Simulation summary

crystal & space group & case & functional & remark & result \\
\hline
GeSe & C2/m, monoclinic & - & rev-vdW-DF2 & - & G$_H$ 19.28 GPa; modulus of elasticity (Hill average) 47.66 GPa; Poisson's ratio (Hill) 0.236 \\
Hf2RuSi2 & C2/m & - & PET-OMAD-S (machine-learned potential) & - & softest optical mode frequency at q = 0 (negative if unstable) 90.68 cm^-1 \\
CrRu3 & Pmmn & (001) surface, 13.8 Å film & HSE06 & - & calculated band gap E$_g$ 0.0 eV \\
W$_3$MoS$_4$Se$_2$Te$_2$ & P3m1, trigonal & chlorine incorporated on the sulfur sublattice (site 4 of 4), 1 of 16 replaced & SevenNet-0+D3(BJ) (machine-learned potential) & - & substitution energy 0.6 eV \\
TaCrGaC & P$\bar{6}$m2, hexagonal & zirconium incorporated on the tantalum sublattice, 1 of 8 replaced & r²SCAN & - & unit-cell parameter a 3.046 Å; lattice constant c 13.11 Å; ⟨d⟩ from the doped site to its 3 NNs 2.284 Å; per-atom volume change ΔV/V$_0$ 1.247 % \\
CaMg5AlGa & C2/c & - & LDA & doubtful: it includes the strain energy of another functional's geometry & mixing enthalpy with respect to Immm CaMg$_5$Ga$_2$ and Immm CaMg$_5$Al$_2$ 5.037 meV per atom \\
Ba$_2$SrZr$_2$PbO$_9$ & P$\bar{3}$m1, trigonal & - & SCAN & - & calculated band gap E$_g$ 3.2 eV \\
CdZn4SSe4 & I-4m2 & (100) surface, 8.0 Å film & PET-MAD-S 1.6 (machine-learned potential) & - & E$_{surf}$ 0.4 J m⁻² \\